DFT results

Compound & Case & Method & Remark & Result \\
\hline
SiCH2CHCH2 adsorbed on Ni-terminated δ-Ni2Si(100) (axes b < a < c) & - & optB88-vdW//rev-vdW-DF2 & the same calculation in rev-vdW-DF2 missed its lab check & formation energy (gas-phase references: CH$_4$, SiH$_4$, H$_2$) 1.31 eV \\
As in place of one Si atom 5.0 Å below the Ni/Si-terminated NiSi(010) surface & axes b < a < c & BEEF-vdW on rescaled rev-vdW-DF2 geometries & the same calculation in rev-vdW-DF2 missed its lab check on pure metals & substitution energy of As for Si (As referenced to gas-phase AsH$_3$ minus 3/2 H$_2$, Si to solid Si) 0.02 eV \\
electron-impact cracking of ZrCl$_4$(AsH$_3$) gas to ZrCl$_3$(AsH$_3$)⁺ + Cl + 2e⁻ & - & PBE0-D3(BJ)//ωB97X-D3(BJ) & not checked against measurements & 0 K thermochemical limit for the reaction 11.13 eV \\
AlSb & Cu interstitial (Cu$_{\mathrm{i}}$) & DD-RSH-CAM & - & d$_{min}$(Cu–Al), q = +1 2.61 Å \\